First-principles data

rev-vdW-DF2//r2SCAN+rVV10 gives pentakis(dimethylamido)tantalum adsorbed on a full inhibitor layer of (dimethylamino)trimethylsilane (bound by SiMe3(NMe2) + H* → SiC3H9* + C2H7N; 2.8 per nm²), less one molecule per cell, on amorphous SiO2 film surface with an areal OH density of 4.1/nm² (in-plane cell area 1.45 nm²) (remark: not checked against measurements; one patch of a glass that a learned potential made; the slab has a lower form) an E_ads of the molecule (negative = bound) of -0.61 eV.